We ran LAK on r2SCAN geometries on a Zn atom (bonded to 4 O; 2.83 Å from the defect) at interstitial H (charge -1; as H on metal; nearest metals Zn at 1.6 Å, In at 2.0 Å, Zn at 2.8 Å, Zn at 3.5 Å and Zn at 3.6 Å) in amorphous In-Ga-Zn-O (In:Ga:Zn = 2:1:2) (remark: such values missed their lab check; a learned potential made the glass; usually not the lowest form at this charge) and found that its zinc-67 quadrupolar coupling C_Q is 38.4 MHz.